Computed values

Calculations on InCl₃ on the bare ruthenium (0001) surface (coverage 0.99 per nm², reacted: split into InCl (on Ru) and 2 × Cl (on Ru), 2 In-Cl bonds opened) with vdW-DF2 yield a shortest bond from adsorbate In to surface Ru of 2.84 Å.